DFT results

formula; space group; case; theory; result
Cs₂UBr₆; Fm3̄m, No. 225; -; MS-PBEl; net spin moment 0.22 μ_B/atom
Hg₂ZnSeTe₂; Cm, No. 8; (010) facet, film thickness 4.4 Å; r2SCAN; specific surface energy 0.16 J m-2